DFT results

r²SCAN run on Sc2Mg2Ag2AuIn (P-4m2, tetragonal) finished: resistivity times mean free path along worst axis = 16.9 ×10⁻¹⁶ Ω m²